Crystal & Space group & Theory & Result \\
\hline
Ag2Hg2GeO5 & I41/amd & r2SCAN+rVV10 & volumetric mass density 9.00 g/cm^3; formation energy with respect to competing phases 171 meV per atom; E_coh per atom 3.25 eV atom⁻¹; N(EF) 0.12 per eV per atom \\
Sr4CuO5 & I-4 & DFT-r2SCAN & volumetric mass density 5.21 g/cm^3; formation energy with respect to competing phases 54 meV per atom; E_coh per atom 5.05 eV atom⁻¹ \\